Computed values

Q: What does rev-vdW-DF2 give for tetragonal CsPb2Br5?
A: The C33 is 19.0 GPa, the C44 is 10.6 GPa and the C66 is 17.3 GPa.